First-principles data

crystal, space group, system, method, remark, EA [eV]
hafnium oxysulfide (HfOS), P2_13, "(2 1 0) slab, outermost layer O, subsurface OS, from the bulk band edges", HSE06, -, 3.27
La3AgSiS7(10-11), P6_3, "outermost layer S, subsurface a half layer of S, Ag, La (out of LaS) and La2S2, from the bulk band edges", r²SCAN, -, 3.54
Cs2Li3I5(0 1 0), C2/m, "outermost layer Cs2Li3I5, subsurface Cs2Li3I5, from the bulk band edges", HSE06, -, 1.19
GeVTe6(1 0 0), C2/m, "outermost layer 2 Te, subsurface 2 Te and Te, from the bulk band edges", HSE06, -, 4.42
Sr2TmTaO6(0 1 0), P2_1/c, "outermost layer O, subsurface O and SrO, from the bulk band edges", HSE06, 4f levels left out, 1.75
Na2CuF4(1 0 -2), P2_1/c, "outermost layer Na, subsurface F, from the bulk band edges", r²SCAN, -, 3.57
In6IrO12(0001), R-3, "outermost layer 3 O, subsurface 3 O and 3 In, from the bulk band edges", r²SCAN, -, 5.75
γ-TCP(0001), -, "outermost layer Ca, subsurface 3 O, from the bulk band edges", r²SCAN, -, -1.46
Na4Fe2O5(1 0 -2), P2_1/c, "outermost layer O, subsurface Na, from the bulk band edges", r2SCAN+U, -, 2.17
Cd7ZnTe8, F-43m, "(110) surface, ending in Te over half a plane of Cd4Te2 and Cd3ZnTe4, from the bulk band edges", r2SCAN+rVV10, -, 4.45
BaCuSi2P3(1 0 -2), P2_1/m, "outermost layer BaCu, subsurface Si2P, from the bulk band edges", HSE06, -, 2.95
silver zinc pyrophosphate (Ag2ZnP2O7), P4_2/mnm, "(1 0 0) slab, outermost layer AgO2, subsurface AgP2O2, from the bulk band edges", r²SCAN, -, 4.48
CdGa4Sb4S, R3m, "(01-120) surface, ending in CdS over Ga4Sb4, from the bulk band edges", r2SCAN+rVV10, -, 4.26
calcium ferrite-type strontium scandate(1 0 1), -, "outermost layer a half layer of O, subsurface Sc, from the bulk band edges", r²SCAN, -, 2.19
strontium hafnate (SrHfO3), Pnma, "(0 0 1) slab, outermost layer 2 O, subsurface O, from the bulk band edges", HSE06, -, 1.25
Li2MgBr4, Cmmm, "(010) surface, ending in half a plane of MgBr2 over Br, from the bulk band edges", r²SCAN, -, 1.87
La15GdO24, C2, "(110) surface, ending in La3O4 over LaO2, from the bulk band edges", HSE06, -, 0.11
Sr3AlN3(0 0 1), P2_1/c, "outermost layer Sr, subsurface N, from the bulk band edges", HSE06, -, -0.35
HgCd2O3(10-14), R-3m, "outermost layer O, subsurface Cd, from the bulk band edges", r²SCAN, -, 4.96
magnesium heptaboride (MgB7), Imma, "(0 1 0) slab, outermost layer 2 Mg, subsurface B, from the bulk band edges", r²SCAN, -, 2.56
AgCdGaTe3, Cm, "(010) surface, ending in AgCdGaTe3 over AgCdGaTe3, from the bulk band edges", HSE06, -, 4.41
Zr3SiO8(0 0 1), I-42m, "outermost layer 2 O, subsurface ZrSi, from the bulk band edges", HSE06, -, 3.00
C14H16N2O8Zn(1 1 0), P-1, "outermost layer H, subsurface 2 H, H (out of 3 H) and C, from the bulk band edges", HSE06, -, 2.90
RbLi6(BO3)2F(0 1 0), Pnma, "outermost layer RbF, subsurface Li, from the bulk band edges", r²SCAN, -, -0.23